According to r2SCAN, InCrS$_{2}$ (Cm, #8) has a calculated dE_g/d ln V of 2.65 eV, a calculated hydrostatic deformation potential of the lowest direct gap (dE/d ln V) of 3.09 eV and a logarithmic volume derivative of the magnetic moment of 0.11.

According to r2SCAN+U, CoMo$_{2}$Sb$_{2}$O$_{10}$ (C2/c, #15) has a calculated dE_g/d ln V of 0.52 eV and a logarithmic volume derivative of the magnetic moment of -0.01.

At the r2SCAN level, Sc$_{2}$Ti$_{2}$O$_{5}$Se$_{2}$ (I4/mmm, #139) shows a calculated dE_g/d ln V of 0.95 eV and a calculated hydrostatic deformation potential of the lowest direct gap (dE/d ln V) of 0.95 eV.

According to r2SCAN, InGeF$_{5}$ (Immm, #71) has a calculated dE_g/d ln V of 4.35 eV and a calculated hydrostatic deformation potential of the lowest direct gap (dE/d ln V) of 1.37 eV.

At the r2SCAN level, TlV3O6(SeO3)2 (P63) shows a calculated dE_g/d ln V of 0.64 eV and a calculated hydrostatic deformation potential of the lowest direct gap (dE/d ln V) of 0.62 eV.

According to r2SCAN, Ce$_{2}$Te$_{4}$O$_{11}$Cl$_{2}$ (P-1, #2) has a calculated dE_g/d ln V of -1.01 eV and a calculated hydrostatic deformation potential of the lowest direct gap (dE/d ln V) of -1.07 eV.